First-principles data

Calculations on Rb2Cd2F4BrCl (space group I4mm) with vdW-DF3-opt2 yield a formation energy of -2.2 eV per atom.

With PET-OMAD-S (machine-learned potential), we obtain for indium gallium aluminum antimonide (InGaAl2Sb4) (space group Amm2) an elastic Debye temperature of 244.2 K.

With BLYP, we obtain for PbMgC2O6 (space group R-3) a lowest optical phonon at the zone centre (negative if imaginary) of 85.53 cm⁻¹.

Calculations on intermetallic TaNi2Cu (space group Pmmm) with DFT-PBEsol yield a bulk modulus of 216 GPa.